{"formula": "bare (100) face of MgO", "case": "Xe atom (no bond to the surface) of reacted XeF2 (split into Xe (with no bond to the surface) and 2 × F (on Mg)), surface coverage 0.71 nm⁻²", "xc": "r2SCAN ΔSCF on r2SCAN+rVV10 geometries", "remark": "not checked against measurements; other products may be lower", "ΔBE(Xe 3d5/2) vs. gas-phase XeF2 (reference Xe bonded to 2 F) [eV]": -4.45, "Xe 3d5/2 CLS in the initial-state approximation, relative to Xe bonded to 2 F in an isolated XeF2 molecule [eV]": -3.62, "electronic relaxation part of the xenon 3d5/2 XPS shift, referenced to Xe attached to 2 F in XeF2 vapour [eV]": -0.83}